Q: What does DFT-r2SCAN give for Ba₂₄O₄₀OsSn₇ (I-4, #82) (nonmagnetic calculation)?
A: The V/N is 19.1 Å³ per atom.

Q: What does r²SCAN+rVV10 give for CuCd2InSe4 (Cm)?
A: The V/N is 26.2 Å³ per atom.